Calculated properties

DFT (LDA) predicts that Sb<sub>Sn</sub> (site 1 of 3) in ordered Sn<sub>0.5</sub>Si<sub>0.5</sub>C (P3m1, no. 156) (1 out of 9) (remark: doubtful: it includes the strain energy of another functional's geometry) has a substitution energy E<sub>sub</sub> of 1.42 eV.
DFT (LDA) predicts that As substituting for S (next to 3 Ta) in TaMoS2Se2 (P3m1) (1 in 8) has a substitution energy E<sub>sub</sub> of 2.61 eV.
DFT-PBE predicts that Sn<sub>In</sub> in chalcopyrite CuInSe<sub>2</sub> (I-42d, no. 122) (1 out of 8) has a substitution energy E<sub>sub</sub> of 0.87 eV.
DFT-PBE gives Br<sub>S</sub> in InAlS<sub>3</sub> (R3c, no. 161) (1 out of 18) a substitution energy E<sub>sub</sub> of 0.87 eV.
optB88-vdW predicts that P<sub>S</sub> (site 1 of 4) in ordered W<sub>0.75</sub>Mo<sub>0.25</sub>S<sub>2</sub> (Pmm2, no. 25) (1 out of 16) (remark: doubtful: it includes the strain energy of another functional's geometry) has a substitution energy E<sub>sub</sub> of 1.98 eV.
PET-OMat-S (machine-learned potential) predicts that Lu<sub>Ba</sub> in BaSrPt<sub>2</sub>As<sub>2</sub> (P-3m1, no. 164) (1 out of 4) has a substitution energy E<sub>sub</sub> of 0.33 eV.
DFT (r2SCAN) gives N<sub>C</sub> in Zr<sub>2</sub>CS MAX phase (P6<sub>3</sub>/mmc, no. 194) (1 out of 8) a substitution energy E<sub>sub</sub> of -1.25 eV.
WC predicts that In<sub>Si</sub> (site 2 of 2) in ordered Si<sub>0.5</sub>Ge<sub>0.5</sub> (I2<sub>1</sub>2<sub>1</sub>2<sub>1</sub>, no. 24) (1 out of 16) (remark: doubtful: it includes the strain energy of another functional's geometry) has a substitution energy E<sub>sub</sub> of 0.94 eV.
DFT (LDA) gives Sb<sub>Te</sub> (next to 3 Mo) in ordered W<sub>0.5</sub>Mo<sub>0.5</sub>Te<sub>2</sub> (P-6m2, no. 187) (1 out of 16) (remark: doubtful: it includes the strain energy of another functional's geometry) a substitution energy E<sub>sub</sub> of 0.98 eV.
PET-MAD-S 1.6 (machine-learned potential) gives La<sub>Th</sub> in ThPdSn (F-43m, no. 216) (1 out of 8) a substitution energy E<sub>sub</sub> of 0.02 eV.
DFT-PBE predicts that tellurium incorporated on the antimony sublattice (Te_Sb) in ordered In0.25Ga0.25Al0.5Sb0.25As0.75 (Pm) (1 in 4) (remark: doubtful: it includes the strain energy of another functional's geometry) has a substitution energy E<sub>sub</sub> of -0.14 eV.
DFT (LDA) gives In<sub>Zn</sub> (site 3 of 3) in ordered Mg<sub>0.4</sub>Zn<sub>0.6</sub>Te (Cm, no. 8) (1 out of 9) (remark: doubtful: it includes the strain energy of another functional's geometry) a substitution energy E<sub>sub</sub> of 0.91 eV.
PBEsol+D3(BJ) predicts that Cl<sub>O</sub> (3-fold site) in SrAg<sub>4</sub>PbO<sub>4</sub> (C2, no. 5) (1 out of 12) (remark: doubtful: it includes the strain energy of another functional's geometry) has a substitution energy E<sub>sub</sub> of 1.74 eV.
DFT (LDA) predicts that As<sub>Se</sub> (2-fold site) in LiPSe<sub>2</sub> (Cc, no. 9) (+2.4% biaxial strain in the (100) plane (indexed on the ordered cell), 1 in 16) (remark: doubtful: it includes the strain energy of another functional's geometry) has a substitution energy E<sub>sub</sub> of 1.27 eV.
DFT (r2SCAN) predicts that B<sub>Si</sub> (site 1 of 3) in ordered Ge<sub>0.25</sub>Si<sub>0.75</sub> (P-6m2, no. 187) (1 out of 24) has a substitution energy E<sub>sub</sub> of 0.91 eV.
PET-OMat-S (machine-learned potential) predicts that Ge<sub>P</sub> (next to 3 Al and 1 In) in In<sub>2</sub>AlP<sub>2</sub>As (P3m1, no. 156) (1 out of 8) has a substitution energy E<sub>sub</sub> of 1.33 eV.